The (010) facet of Al2CFe2La2 [C2/m, monoclinic] (10.5 Å film) was studied in DFT (LDA), where its density of states within about 0.2 eV of the Fermi level equals 0.878 states/eV per atom.